First-principles data

optB88-vdW//rev-vdW-DF2 run on CHNH* ⟶ HCN* + H* at the Si-terminated (011) facet of IrSi (lattice constants b < a < c) (remark: the same calculation in rev-vdW-DF2 missed its lab check) finished: activation barrier from the adsorbed reactant = 1.72 eV
RPBE//rev-vdW-DF2 run on reaction Mo((CH3)3CN)2(C2H4)Cl* → Mo((CH3)3CN)2Cl* + C2H4* on Mo(110) finished: activation barrier from the adsorbed reactant = 0.10 eV
r2SCAN+rVV10//rev-vdW-DF2 run on the reaction CH3NCH2* → CH3NCH* + H* on Si/Ti-terminated C54-TiSi2(131) (axes a < b < c) (remark: the same calculation in rev-vdW-DF2 missed its lab check) finished: activation barrier from the adsorbed reactant = 0.67 eV, energy of the transition state relative to the gas-phase reactant = -1.72 eV
RPBE//rev-vdW-DF2 run on Ti(NH3)F(a) → TiF(a) + NH3(a), TiN(100), N/Ti termination finished: activation barrier from the adsorbed reactant = 0.40 eV
RPBE//rev-vdW-DF2 run on reaction Rh(cod)(Cp)* → Rh(cod)* + (Cp)* on Rh(111) precovered with 3.8 NH per nm², 1.57 nm² cell, cod: 1,5-cyclooctadiene (remark: only an estimate, as no saddle converged; the reactant is unbound in this method, so this means little) finished: activation barrier from the adsorbed reactant = 1.13 eV
r2SCAN+rVV10//rev-vdW-DF2 run on the reaction Ta(NH2)Br* → TaBr* + NH2* on N-terminated ε-TaN(10-11) (remark: the same calculation in rev-vdW-DF2 missed its lab check) finished: activation barrier from the adsorbed reactant = 0.70 eV
r2SCAN+rVV10//rev-vdW-DF2 run on elementary step Ir(acac)(CO)* → Ir(CO)* + acac* over Ir(211), acac: acetylacetonate (remark: the same calculation in rev-vdW-DF2 missed its lab check; the barrier may be too low, as DFT didn't follow the whole path) finished: activation barrier from the adsorbed reactant = 0.46 eV
rev-vdW-DF2 run on reaction Ru(acac)2(CO)* → Ru(acac)2* + CO* on Ru/Si-terminated CsCl-type RuSi(110), acac: acetylacetonate (remark: this method missed its lab check) finished: activation barrier from the adsorbed reactant = 1.09 eV
rev-vdW-DF2 run on reaction AlH(acac)* → Al(acac)* + H* on Al-terminated θ-CuAl2(001), acac: acetylacetonate (remark: this method missed its lab check; the surface itself rearranges) finished: activation barrier from the adsorbed reactant = 0.99 eV
r2SCAN+rVV10//rev-vdW-DF2 run on scission of OSiO* into SiO* and O* on Si-terminated MnP-type RhSi(011) (cell axes ordered b < a < c) (remark: the same calculation in rev-vdW-DF2 missed its lab check) finished: activation barrier from the adsorbed reactant = 1.55 eV
optB88-vdW//rev-vdW-DF2 run on MoO(OH)Br2* → MoO2Br2* + H* on the Si-terminated Mo3Si(110) surface (remark: the same calculation in rev-vdW-DF2 missed its lab check) finished: activation barrier from the adsorbed reactant = 1.25 eV
RPBE//rev-vdW-DF2 run on surface dissociation AlH3(N(CH3)3)* → AlH3* + N(CH3)3* on Al3Sc(111) with Al/Sc termination (remark: it probably has a faster way to split) finished: activation barrier from the adsorbed reactant = 0.52 eV, energy of the transition state relative to the gas-phase reactant = -0.18 eV
optB88-vdW//rev-vdW-DF2 run on the reaction WCp2* → W(Cp)* + (Cp)* on W(110) (remark: the same calculation in rev-vdW-DF2 missed its lab check) finished: activation barrier from the adsorbed reactant = 0.75 eV
RPBE//rev-vdW-DF2 run on reaction Ir(CH3CH(CH2)CH3)F5* → Ir(CH3C(CH2)CH3)F5* + H* on Al/Ir-terminated IrAl(110) (remark: a bond is so stretched that an adsorbate may be little more than its pieces) finished: activation barrier from the adsorbed reactant = 0.72 eV
r2SCAN+rVV10//rev-vdW-DF2 run on breakdown of COH already adsorbed on cobalt (0001) into OH* and adsorbed C (remark: the same calculation in rev-vdW-DF2 missed its lab check) finished: activation barrier from the adsorbed reactant = 1.64 eV
optB88-vdW//rev-vdW-DF2 run on transfer of one hydrogen atom from CH3CH(CH3)OH* to the surface, leaving CH3CH(CH2)OH*, on Ru(0001) initially covered with 1.9 EtCp groups/nm², surface cell area 1.59 nm² (remark: the same calculation in rev-vdW-DF2 missed its lab check on clean surfaces' barriers) finished: activation barrier from the adsorbed reactant = 1.04 eV